Calculated properties

amorphous multicomponent oxide with In, Ga and Zn cations in a mole ratio of 1:2:1, Ga atom (bonded to 4 O; 2.52 Å from the defect) at interstitial H (charge +1; as a hydroxyl; nearest metals Ga at 2.5 Å, Ga at 2.5 Å, Zn at 2.9 Å, In at 3.0 Å and In at 4.0 Å) by r2SCAN (remark: not checked against measurements; a learned potential made the glass; includes a lasting rearrangement of the glass; without the cell's charged background, about 0.2 eV higher per unit of positive charge; with the core hole its sign may differ) → initial-state Ga 1s binding-energy shift (relative to its element's mean in the defect-free film) 0.13 eV, initial-state Ga 1s binding-energy shift (relative to the same atom without the defect) 0.29 eV
amorphous gallium-zinc oxide (5:1 Ga:Zn), Ga atom (bonded to 5 O; 3.99 Å from the defect) at an O vacancy holding two H (charge 0; as two H on metals; the missing O was bonded to 2 Ga and 1 Zn; nearest metals Ga at 1.7 Å, Ga at 1.9 Å, Zn at 2.0 Å, Ga at 3.0 Å and Ga at 3.2 Å) by r2SCAN (remark: not checked against measurements; a learned potential made the glass; with the core hole its sign may differ) → initial-state Ga 1s binding-energy shift (relative to its element's mean in the defect-free film) 0.27 eV, initial-state Ga 1s binding-energy shift (relative to the same atom without the defect) 0.18 eV
amorphous multicomponent oxide with In, Ga and Zn cations in a mole ratio of 5:1:6, Ga atom (bonded to 5 O; to 4 O without the defect; 2.53 Å from the defect) at interstitial H (charge -1; as a hydroxyl; nearest metals Ga at 2.4 Å, In at 2.5 Å, Ga at 2.5 Å, Zn at 2.6 Å and Zn at 2.6 Å) by r2SCAN (remark: not checked against measurements; a learned potential made the glass; it may ionize in a larger cell; metals trap two of the electrons, and in HSE06 such forms are almost never as stable as charge +1; includes a lasting rearrangement of the glass; without the cell's charged background, about 0.2 eV higher per unit of positive charge; with the core hole its sign may differ) → initial-state Ga 1s binding-energy shift (relative to its element's mean in the defect-free film) 0.23 eV, initial-state Ga 1s binding-energy shift (relative to the same atom without the defect) -0.14 eV
amorphous indium-gallium oxide (2:1 In:Ga), Ga atom (bonded to 4 O; 2.89 Å from the defect) at interstitial H (charge -1; as a hydroxyl; nearest metals In at 2.5 Å, Ga at 2.7 Å, In at 2.8 Å, In at 2.8 Å and Ga at 2.9 Å) by r2SCAN (remark: not checked against measurements; a learned potential made the glass; it may ionize in a larger cell; metals trap two of the electrons, and in HSE06 such forms are almost never as stable as charge +1; includes a lasting rearrangement of the glass; without the cell's charged background, about 0.2 eV higher per unit of positive charge; with the core hole its sign may differ) → initial-state Ga 1s binding-energy shift (relative to its element's mean in the defect-free film) -0.34 eV, initial-state Ga 1s binding-energy shift (relative to the same atom without the defect) -0.69 eV
amorphous In-Ga-Zn oxide (In:Ga:Zn = 2:3:1), Ga atom (bonded to 4 O; 3.79 Å from the defect) at interstitial H (charge -1; as a hydroxyl; nearest metals Ga at 2.5 Å, In at 2.7 Å, In at 2.8 Å, In at 3.0 Å and Ga at 3.0 Å) by r2SCAN (remark: not checked against measurements; a learned potential made the glass; it may ionize in a larger cell; metals trap two of the electrons, and in HSE06 such forms are almost never as stable as charge +1; without the cell's charged background, about 0.2 eV higher per unit of positive charge; with the core hole its sign may differ) → initial-state Ga 1s binding-energy shift (relative to its element's mean in the defect-free film) 0.02 eV, initial-state Ga 1s binding-energy shift (relative to the same atom without the defect) 0.00 eV
amorphous In-Ga-Zn oxide (In:Ga:Zn = 1:3:2), Ga atom (neighbours O at 1.83, 1.86 and 1.96 Å; H at 1.56 Å; nearest metal Ga at 2.90 Å; 1.56 Å from the defect) at an O vacancy holding two H (charge +2; as one H on metal and a hydroxyl; the missing O was bonded to 2 Ga and 2 Zn; nearest metals Zn at 1.5 Å, Ga at 1.9 Å, Zn at 2.2 Å, Ga at 2.3 Å and Ga at 3.3 Å) by r2SCAN (remark: not checked against measurements; a learned potential made the glass; without the cell's charged background, about 0.2 eV higher per unit of positive charge; with the core hole its sign may differ) → initial-state Ga 1s binding-energy shift (relative to its element's mean in the defect-free film) 0.68 eV, initial-state Ga 1s binding-energy shift (relative to the same atom without the defect) 0.46 eV
amorphous InGaZnO4, Ga atom (bonded to 4 O; 3.66 Å from the defect) at an O vacancy with one H 2.4 Å away (charge -1; as H on metal; the missing O was bonded to 3 In and 1 Ga; the metals nearest to the vacant site are Ga at 1.4 Å, In at 1.9 Å, In at 2.1 Å, In at 2.5 Å and Ga at 3.4 Å) by r2SCAN (remark: not checked against measurements; a learned potential made the glass; it may ionize in a larger cell; metals trap two of the electrons, and in HSE06 such forms are almost never as stable as charge +1; without the cell's charged background, about 0.2 eV higher per unit of positive charge; with the core hole its sign may differ) → initial-state Ga 1s binding-energy shift (relative to its element's mean in the defect-free film) -0.35 eV, initial-state Ga 1s binding-energy shift (relative to the same atom without the defect) -0.26 eV
amorphous indium-gallium oxide (1:2 In:Ga), Ga atom (bonded to 5 O; 2.47 Å from the defect) at interstitial H (charge +1; as a hydroxyl; nearest metals Ga at 2.3 Å, Ga at 2.5 Å, Ga at 2.6 Å, In at 2.8 Å and In at 2.9 Å) by r2SCAN (remark: not checked against measurements; a learned potential made the glass; without the cell's charged background, about 0.2 eV higher per unit of positive charge; with the core hole its sign may differ) → initial-state Ga 1s binding-energy shift (relative to its element's mean in the defect-free film) 0.58 eV, initial-state Ga 1s binding-energy shift (relative to the same atom without the defect) 0.45 eV